{"compound": "Sn5Si3", "space_group": "P1, No. 1", "system": "(001)-plane biaxial strain: -0.8%", "method": "DFT-PBEsol", "average volume per atom [A^3/atom]": 25.3}
{"compound": "CrHfN2", "space_group": "P4/mmm, No. 123", "method": "DFT-PBE", "average volume per atom [A^3/atom]": 10.6}